| Crystal | Space group | Functional | Optical constant k of the film at 365 nm | n_film(365 nm) |
|---|---|---|---|---|
| IrMoO6 | P21/c | r2SCAN, with independent particles | 1.03 | 1.88 |